Calculated properties

When SrSn2Te3 in P-3m1, trigonal is calculated with r2SCAN+rVV10 (remark: without LO-TO splitting), the top zone-centre optical mode is 145 cm⁻¹.
When β-ReCl4 in P2/c, monoclinic is calculated with r2SCAN+rVV10 (remark: without LO-TO splitting), the top zone-centre optical mode is 392 cm⁻¹.
We ran r2SCAN+rVV10 on Zn2SiTe4 in I-42m, tetragonal (remark: without LO-TO splitting) and found that its top zone-centre optical mode is 356 cm⁻¹.
We ran r²SCAN on Tl2TiO3 in Pnma, orthorhombic (remark: without LO-TO splitting) and found that its top zone-centre optical mode is 787 cm⁻¹.
We ran r²SCAN on HfRuP in P-62m (remark: without LO-TO splitting) and found that its top zone-centre optical mode is 363 cm⁻¹.
We ran r2SCAN+U on ScWMoO6 in P-31c, trigonal (remark: without LO-TO splitting) and found that its top zone-centre optical mode is 802 cm⁻¹.
We ran r2SCAN+rVV10 on OsOCl2 in Immm (remark: without LO-TO splitting) and found that its top zone-centre optical mode is 818 cm⁻¹.
We ran r2SCAN+rVV10 on NaI·2H2O in P-1, triclinic (remark: without LO-TO splitting) and found that its top zone-centre optical mode is 3636 cm⁻¹.
When 2H-LaBr2 is calculated with r2SCAN+rVV10 (remark: without LO-TO splitting), the top zone-centre optical mode is 199 cm⁻¹.
We ran r²SCAN on Na2HfSi2O7 in P-1 (remark: without LO-TO splitting) and found that its top zone-centre optical mode is 1100 cm⁻¹.
We ran r²SCAN on BaGaB4O8(OH)·H2O in P-1, triclinic (remark: has imaginary modes; without LO-TO splitting) and found that its top zone-centre optical mode is 3789 cm⁻¹.
When HgGeTe in P3m1, trigonal is calculated with r2SCAN+rVV10 (remark: without LO-TO splitting), the top zone-centre optical mode is 165 cm⁻¹.